formula	space group	theory	spin splitting ΔE<sub>VB</sub> [meV]	α (VB spin splitting) [eV Å]	conduction-band spin splitting [meV]	conduction-band spin-splitting constant α [eV Å]
C<sub>12</sub>H<sub>14</sub>BiBr<sub>5</sub>N<sub>2</sub>	P2<sub>1</sub>/c	r2SCAN with spin–orbit coupling	0.00	0.00	0.00	0.00